Simulation summary

## clean NiAl(110) surface, surface Al atom (bonded to 6 Ni and 2 Al, and to F and C of the adsorbate; 0.5 Å above the adsorbate-free surface's top heavy atom) beside reacted CF (split into C (on Al and Ni) and F (on Al)), coverage 1.08 per nm²
r2SCAN+rVV10 results
remark: other products may be lower
d_min(Al–Ni): 2.54 Å
d_max(Al–Ni): 2.94 Å
minimum Al–Al bond length: 2.98 Å
maximum Al–Al bond length: 3.01 Å
aluminum–fluorine bond distance to the adsorbate: 1.67 Å
aluminum–carbon bond distance to the adsorbate: 2.03 Å